Calculated properties

Crystal & Theory & Result \\
\hline
HfO2 with a four-coordinated vacancy next to yttrium under Δμ(O) = −4.5 eV conditions & HSE06 & relaxation energy of the first electron 1.24 eV; optical depth of the first electron 3.54 eV \\
threefold vacancy beside Si and Sc in ZrO2 at Δμ(O) = −3 eV & HSE06 & relaxation energy of the first electron 0.988 eV; optical depth of the first electron 1.72 eV; correlation energy U -0.665 eV; binding energy 1.72 eV \\